Computed values

LiRh2As (space group Fm-3m), (110) facet, film thickness 10.3 Å by PBEsol -> density of states within about 0.2 eV of the Fermi level 0.426 states/eV per atom
AgAu (space group P4/mmm), (101) facet, film thickness 11.7 Å by r2SCAN -> density of states within about 0.2 eV of the Fermi level 0.264 states/eV per atom
TaS2 (space group R-3m), sheet, 4 layers by r2SCAN+rVV10 -> density of states within about 0.2 eV of the Fermi level 0.510 states/eV per atom
diplatinum silicide (space group I4/mmm), (100) facet, film thickness 7.9 Å by PBE -> density of states within about 0.2 eV of the Fermi level 0.556 states/eV per atom